Within rev-vdW-DF2, the reaction Rh(CH3C(O)CHC(CH2)O)(acac)2* → Rh(acac)2* + CH3C(O)CHC(CH2)O* on Rh(111) precovered with 23.5 B per nm² (1.57 nm² cell, acac: acetylacetonate) (remark: this method missed its lab check on clean surfaces' barriers; the surface itself rearranges; the layer rearranges into a lower form than its reference; the layer has a lower arrangement that the search missed; counts from the reactant's rearranged layer; the search may have missed a lower arrangement of the layer) is found to have an E$_{a}$ from the adsorbed reactant of 0.50 eV. Within RPBE//rev-vdW-DF2, CH$_{3}$CH$_{2}$I(ads) → C$_{2}$H$_{5}$(ads) + I(ads) on Ru(0001) with 0.6 nm⁻² of preadsorbed para-cymene (1.59 nm² cell, cymene: p-cymene) is found to have an E$_{a}$ from the adsorbed reactant of 0.61 eV and a reverse activation barrier from the separately adsorbed products of 1.87 eV. the reaction HCOOH* → HCO* + OH* on Ir(211) precovered with 1.6 hfac per nm² (1.82 nm² cell, hfac: hexafluoroacetylacetonate) was studied in rev-vdW-DF2 (remark: this method missed its lab check on clean surfaces' barriers; the barrier may be too high, as the path starts above the reactants' lowest state), where its E$_{a}$ from the adsorbed reactant equals 0.96 eV and its reverse activation barrier from the separately adsorbed products equals 1.50 eV. (CH₃)₂NNH₂(a) → N(CH₃)₂(a) + NH₂(a) on Mo(110) precovered with 10.7 × 10¹⁴ CO/cm² (1.12 nm² cell) was studied in optB88-vdW//rev-vdW-DF2 (remark: the same calculation in rev-vdW-DF2 missed its lab check on clean surfaces' barriers), where its E$_{a}$ from the adsorbed reactant equals 0.85 eV and its ΔE$_{a}$,app (covered − clean), with gas-phase reference states equals 1.49 eV.